{"compound": "Li2Mg3Ni2AlO8", "space_group": "P-1", "method": "r2SCAN+U", "highest magnetic moment on any atom [Bohr magnetons]": 1.69, "saturation magnetization [T]": 0.25, "ferromagnetic stabilization energy relative to the lowest competing magnetic order [meV per magnetic atom]": 2}
{"compound": "La2ThTiO7", "space_group": "Cmcm", "method": "DFT-HSE06", "net magnetization [μ_B/atom]": 0.00}